Computed values

InAs (F-43m) with Ge on 6.25% of the In sites (1.1×10²¹ cm⁻³), periodic array of neutral dopants, at the undoped r2SCAN+rVV10 lattice, no spin-orbit coupling by TASK on r2SCAN geometries (remark: not checked against measurements) -> dopant scattering potential for electrons (rms matrix element times cell volume, between states 1.03 Å⁻¹ apart and 1.19 eV from the band edge) 140 eV Å³
SnO2 (P42/mnm) with a substitutional selenium concentration of 1.1×10²¹ cm⁻³ (2.08% of the oxygen positions), periodic array of neutral dopants, at the undoped r2SCAN lattice, site symmetry m, no spin-orbit coupling by r2SCAN (remark: not checked against measurements; another form is close in energy, and other methods may prefer it) -> dopant scattering potential for electrons (rms matrix element times cell volume, between states 0.65 Å⁻¹ apart and 1.50 eV from the band edge) 41 eV Å³